Calculated properties

B3LYP-D4/C-PCM predicts that the first transition state in the aqueous cleavage of the Si-O bond of SiH(OH)2-OSiH3 (a cluster model of hydrogen silsesquioxane) by F⁻ (3 further explicit waters, etchant at 1 mol/L, associative path; at this point: Si-F forms) has a r(Si–O_leaving) of 1.679 Å, a magnitude of the imaginary frequency ν‡ of 118 cm⁻¹, a silicon–fluorine separation along the forming bond of 2.265 Å and a ∠(forming bond, bond to LG) of 175 degrees.

a collision-limit estimate on ωB97M-V//PBE0-D3(BJ) gives the gas-phase reaction Pd(acnac)2 → Pd(acnac) + acnac (acnac: 4-methylamino-3-penten-2-onato) (remark: not checked against measurements; unsure, as CCSD(T) disagrees) a common logarithm of an upper bound on the high-pressure-limit rate constant in s⁻¹ at 200 °C of -15.9, a common logarithm of an upper bound on the high-pressure-limit rate constant in s⁻¹ at 300 °C of -9.3 and a common logarithm of an upper bound on the high-pressure-limit rate constant in s⁻¹ at 400 °C of -4.6.

r2SCAN+rVV10 gives the reaction Si* + F* + Si(CH3)3(OCH3)(g) → Si(OCH3)* + SiF(CH3)3(g) at a top Si atom (originally bonded to 3 N and 1 F) on (0001) surface of β-Si3N4 covered with 6.0 F/nm² and 6.0 NH/nm² (cell area 1.50 nm²) (remark: not checked against measurements) a reaction energy for uptake of the ligand of -0.15 eV.

r²SCAN gives the Σ15 (5-12)[11-2] symmetric tilt grain boundary in CsCl-type NiAl a radius of the largest empty sphere, measured to the nearest atom center of 2.07 Å.